Computed values

r²SCAN gives Y4RhSn4 (space group C2/m) a bulk modulus of 79 GPa. r²SCAN gives CsZr6O6N3 (space group P-31m) a bulk modulus of 73 GPa. r²SCAN predicts that monoclinic ScHf5S8 (space group Cm, No. 8) has a bulk modulus of 96 GPa. r²SCAN gives rhombohedral MgTi4C2N3 (space group R-3m, No. 166) a bulk modulus of 249 GPa. r²SCAN predicts that cubic Zn15GeS16 (space group I-43m, No. 217) has a bulk modulus of 74 GPa. r2SCAN+rVV10 gives hexagonal Ca2PbF6 (space group P-6, No. 174) a bulk modulus of 99 GPa. r²SCAN predicts that tetragonal Ni2Th7O12 (space group I4/mmm, No. 139) has a bulk modulus of 174 GPa. r2SCAN+rVV10 predicts that cubic La3AlBr3 (space group Pm-3m, No. 221) has a bulk modulus of 45 GPa. r²SCAN gives triclinic Sc17Ti4Ta4C21 (space group P-1, No. 2) a bulk modulus of 147 GPa. r2SCAN+rVV10 predicts that rhombohedral ordered Ba0.375Ca0.625Te (space group R-3m, No. 166) has a bulk modulus of 38 GPa. r2SCAN+rVV10 gives Sr5O4 (space group C2/m) a bulk modulus of 68 GPa. r2SCAN+U+rVV10 predicts that cubic Mg3CoO4 (space group Pm-3m, No. 221) has a bulk modulus of 177 GPa. r²SCAN gives trigonal RbScZr2O6 (space group P-31m, No. 162) a bulk modulus of 56 GPa. r²SCAN gives rhombohedral InAlO3 (space group R-3, No. 148) a bulk modulus of 210 GPa. r²SCAN gives Sr2RuO4 (space group Pbam) a bulk modulus of 119 GPa. r²SCAN predicts that KNaCaNbAs3 (space group Pnma) has a bulk modulus of 35 GPa. r²SCAN gives Na4RuIr3Ge4 (space group Pm) a bulk modulus of 109 GPa. r²SCAN gives ScHfN2 (space group I41/amd) a bulk modulus of 249 GPa. r²SCAN predicts that triclinic KTl3Cr2V2Cl10F2 (space group P1, No. 1) has a bulk modulus of 25 GPa. r²SCAN gives LiAl3 (space group P63/mmc) a bulk modulus of 67 GPa. r2SCAN+rVV10 predicts that triclinic Cs2InBTe5 (space group P-1, No. 2) has a bulk modulus of 14 GPa. r2SCAN+rVV10 predicts that In3Al3SiS8 (space group C2) has a bulk modulus of 27 GPa. r²SCAN predicts that hexagonal Ti9Ge2N8 (space group P63/mmc, No. 194) has a bulk modulus of 241 GPa. r2SCAN+rVV10 gives hexagonal La2Ga2I (space group P63/mmc, No. 194) a bulk modulus of 55 GPa. r2SCAN+rVV10 gives cubic Cu6WSiSe8 (space group F-43m, No. 216) a bulk modulus of 60 GPa. r²SCAN predicts that hexagonal LaCo2Al9 (space group P6/mmm, No. 191) has a bulk modulus of 100 GPa. r2SCAN+rVV10 gives RuP4O11 (space group P-1) a bulk modulus of 37 GPa. r²SCAN predicts that trigonal Ni6Ag3Cd2In13 (space group P3m1, No. 156) has a bulk modulus of 86 GPa. r²SCAN gives trigonal Rh7In3Sn6 (space group P-31m, No. 162) a bulk modulus of 139 GPa. r²SCAN gives orthorhombic MgIrGe (space group Pnma, No. 62) a bulk modulus of 144 GPa. r²SCAN gives Tl3YF6 (space group P21/c) a bulk modulus of 32 GPa. r²SCAN gives trigonal Hf2AsN2 (space group P-3m1, No. 164) a bulk modulus of 154 GPa.